Calculated properties

[SCAN+rVV10] Cd4FeOTe3Se (space group P1, no. 1): net spin moment = 0.40 μ_B/atom
[r²SCAN] Sc2MnRh3 (space group P-3m1, no. 164): net spin moment = 0.76 μ_B/atom
[PBEsol] Mo2VO6 (space group P42/mnm), (001) surface, 12.5 Å film: net spin moment = 0.12 μ_B/atom
[BEEF-vdW] Ti2VSn, slab model of the (110) surface, about 12 Å thick (on the ordered crystal's own axes), with Pb for the outermost Sn (remark: doubtful: the cells may be in different spin or electronic states, so their differences needn't come from the stated change): net spin moment = 0.18 μ_B/atom